DFT results

Q: What does MACE-MPA-0 (machine-learned potential) give for Y6FeO12 (space group R-3)?
A: The C44 is 37.25 GPa, the νH is 0.350, the polycrystalline longitudinal sound velocity is 6.142 km s⁻¹, the polycrystalline transverse sound velocity is 2.948 km s⁻¹ and the Debye temperature derived from elastic moduli is 412.8 K.

Task: estimate the HSE06 result for tetragonal SrPdS (space group I4₁md, no. 109).
Answer: computed energy band gap 0.91 eV

Task: estimate the PBEsol+DMFT result for orthorhombic NbW₂MoS₈ (space group Pmm2, no. 25) (+1.2% shear strain between [001] and [100]).
Answer: maximum long-time d-shell magnetic moment in the paramagnetic phase 0.122 μ_B, largest instantaneous d-shell magnetic moment 1.738 μ_B and mass enhancement m*/m 1.086

Task: estimate the GGA-PBEsol result for BeZnGe2As4 (space group I-42m).
Answer: E_f -0.13 eV per atom

Task: estimate the evGW0@r2SCAN result for trigonal SnPt₂S₃Se₃ (space group P3m1, no. 156) (-1.6% biaxial strain in the (0001) plane).
Answer: computed energy band gap 1.40 eV

Q: What does PET-OMat-S (machine-learned potential) give for TiNi3 (space group I4/mmm)?
A: The frequency of the lowest Γ-point optical mode (negative values denote imaginary frequencies) is 183.9 1/cm.

Task: estimate the GLLB-SC result for orthorhombic lead(II) oxide (+1.6% uniaxial strain along [001], other dimensions held) (remark: doubtful).
Answer: hole eff. mass (directional harmonic avg.) 4.585 m_0

Q: What does MS2 give for rhombohedral CdAlPTe (space group R3m, no. 160)?
A: The hole eff. mass (directional harmonic avg.) is 0.276 m_0.

Q: What does HSE06 give for LuVNO (space group P4/mmm) (+3% biaxial strain in the (001) plane)?
A: The maximum site-projected spin moment is 2.521 μ_B, the strain energy is 27.29 meV per atom and the average in-plane stress (tensile positive) is 11.09 GPa.

Q: What does GGA-PBEsol give for Fe3Co3PdNi5 (space group Pmm2) (at 8 GPa)?
A: The magnetic moment per atom is 1.37 Bohr magnetons per atom.

Task: estimate the r²SCAN result for Y4Ag4Se3STe4 (space group Pm) (+3.6% shear strain between [001] and [010]).
Answer: me* 0.56 m_0

Task: estimate the HSE06 result for monoclinic CrAsS₄ (space group C2/m, no. 12) (started as C2).
Answer: computed energy band gap 1.43 eV

Q: What does HSE06 give for trigonal Cd₂Mg₆S₅Te₃ (space group P3m1, no. 156)?
A: The me* is 0.27 m_0.

Task: estimate the rev-vdW-DF2 result for trigonal Sb₆SeTe₈ (space group P3m1, no. 156).
Answer: E_f -0.14 eV per atom

Task: estimate the MACE-MPA-0 (machine-learned potential) result for monoclinic CdFe₃N₄ (space group Pc, no. 7).
Answer: incompressibility 91 GPa

Q: What does r²SCAN give for Cs2FeF5 (space group P4/mmm)?
A: The E_f is -2.90 eV per atom.

Q: What does TASK give for trigonal Mo₃Se₄Te₂ (space group P3m1, no. 156)?
A: The computed energy band gap is 0.56 eV.

Task: estimate the OFR2 result for tetragonal Sc₅Zn₄Al (space group P4/mmm, no. 123).
Answer: E_f -0.41 eV per atom

Task: estimate the SevenNet-l3i5 (machine-learned potential) result for cubic Cs₃SO₄Cl (space group P4̄3m, no. 215).
Answer: E_f -1.79 eV per atom

Task: estimate the PBEsol+DMFT result for trigonal SnPdTe₃Se (space group P3m1, no. 156).
Answer: maximum long-time d-shell magnetic moment in the paramagnetic phase 0.014 μ_B, largest instantaneous d-shell magnetic moment 0.847 μ_B and mass enhancement m*/m 1.009

Q: What does PET-OMat-S (machine-learned potential) give for Hf2NbGe2 (space group P4/mbm)?
A: The C44 is 103.0 GPa, the νH is 0.253, the polycrystalline longitudinal sound velocity is 5.005 km s⁻¹, the polycrystalline transverse sound velocity is 2.880 km s⁻¹ and the Debye temperature derived from elastic moduli is 361.8 K.

Task: estimate the GGA-PBEsol result for Sr3Ga3Ge2TaO14 (space group P321) (+2% biaxial strain in the (0001) plane).
Answer: strain energy 4.981 meV per atom and average in-plane stress (tensile positive) 2.890 GPa

Q: What does HSE06 give for monoclinic Sc₄SnPTe₂ (space group P2/m, no. 10)?
A: The E_f is -1.27 eV per atom.

Task: estimate the r²SCAN result for tetragonal ZrSnSi₂O₈ (space group I4̄, no. 82) (+1.5% biaxial strain in the (001) plane) (remark: doubtful).
Answer: hole eff. mass (directional harmonic avg.) 1.701 m_0

Q: What does HSE06 give for monoclinic Pb₂Sn₂HgS₅ (space group Cm, no. 8) (+1.5% biaxial strain in the (001) plane) (remark: doubtful)?
A: The hole eff. mass (directional harmonic avg.) is 0.397 m_0.

Q: What does r²SCAN give for rhombohedral Sr₄RhAg₃ (space group R3̄m, no. 166)?
A: The E_f is -0.21 eV per atom.

Task: estimate the TASK result for Pb2NiWO6 (space group C2/m).
Answer: maximum site-projected spin moment 1.728 μ_B

Q: What does r²SCAN give for monoclinic Mo₄W₅ (space group C2/m, no. 12)?
A: The DOS near EF (about ±0.2 eV) is 0.475 states/eV per atom.

Q: What does HSE06+D3 give for monoclinic C₇H₈S (space group P2₁, no. 4) (at 6 GPa)?
A: The longest H–neighbour distance in the first coordination sphere is 1.348 Å and the volume strain εV is -24.42 %.

Task: estimate the MACE-MPA-0 (machine-learned potential) result for tetragonal Ta₄TiVFe₂ (space group P4/mmm, no. 123) (remark: without LO-TO splitting).
Answer: highest optical phonon frequency at Γ 253 1/cm

Task: estimate the HISS result for tetragonal ordered MnSn₀.₅Ge₀.₅ (space group I4mm, no. 107).
Answer: computed energy band gap 0.00 eV

Task: estimate the GGA-PBEsol result for tetragonal ZrHf₂Zn₃ (space group P4/mmm, no. 123) (on the lattice of ZrTi2Zn3).
Answer: mean NN distance 2.732 Å and ⟨dNN⟩ (Hf site, 14-fold coordination) 2.915 Å